When Ag3Sn(100) [Pmmn]/YVO4(110) [I41/amd] is calculated with r2SCAN+rVV10 with HSE06 band edges (remark: this method failed a lab check: a barrier's change between two metals on one substrate), the n-type barrier height is 0.38 eV and the p-type barrier height is 4.08 eV. When Pm-3m HfIr3(110) on P-62m CaP(10-10) is calculated with r2SCAN+rVV10 with HSE06 band edges (remark: this method failed a lab check: a barrier's change between two metals on one substrate), the n-type barrier height is 0.52 eV and the p-type barrier height is 0.50 eV. We ran r2SCAN+rVV10 with HSE06 band edges on a film of Fe(110) on La-terminated La2SiO5(010) and found that its n-type barrier height is 2.21 eV. We ran r2SCAN+rVV10 with HSE06 band edges on TiTc(100) [Pm-3m]/RuGe(100) [P213] (remark: this method failed a lab check: a barrier's change between two metals on one substrate) and found that its n-type barrier height is 0.33 eV and its p-type barrier height is 0.22 eV. We ran r2SCAN with hybrid band edges on the 1L MoS2/a-Zr0.8Sr0.2O1.8 interface (remark: a learned potential made the glass; this method failed its lab check) and found that its CBO (insulator relative to the semiconductor) is 2.738 eV and its VBO (barrier for holes) is 1.001 eV. We ran r2SCAN+rVV10 with HSE06 band edges on 1L h-BN on a NiSi2(110) electrode and found that its n-type barrier height is 3.318 eV and its p-type barrier height is 2.303 eV. We ran r2SCAN+rVV10 with HSE06 band edges on CuAu(101) on AlF3(11−20) (rhombohedral trifluoride structure) and found that its n-type barrier height is 1.86 eV. When La(0001) [P63/mmc]/ZrO2(111) [Fm-3m] is calculated with r2SCAN+rVV10 with HSE06 band edges (remark: this method failed a lab check: a barrier's change between two metals on one substrate), the n-type barrier height is 0.61 eV and the p-type barrier height is 4.39 eV. We ran r2SCAN with hybrid band edges on the 3C-SiC/a-SiO0.8N0.8 interface (remark: a learned potential made the glass; this method failed its lab check) and found that its CBO (insulator relative to the semiconductor) is 3.466 eV and its VBO (barrier for holes) is 0.74 eV. When the 1L WS2/a-Si0.6Ta0.4O1.6N0.4 interface is calculated with r2SCAN with hybrid band edges (remark: a learned potential made the glass; this method failed its lab check), the CBO (insulator relative to the semiconductor) is 1.044 eV and the VBO (barrier for holes) is 2.334 eV. We ran r2SCAN with HSE06 band edges on the HfGa2/GaN(000-1) interface (remark: this method failed its lab check) and found that its n-type barrier height is 1.21 eV and its p-type barrier height is 1.94 eV. We ran r2SCAN+rVV10 with HSE06 band edges on Pm-3m YPt3(110) on F-43m AlAs(110) (remark: this method failed a lab check: a barrier's change between two metals on one substrate) and found that its n-type barrier height is 1.14 eV and its p-type barrier height is 0.84 eV.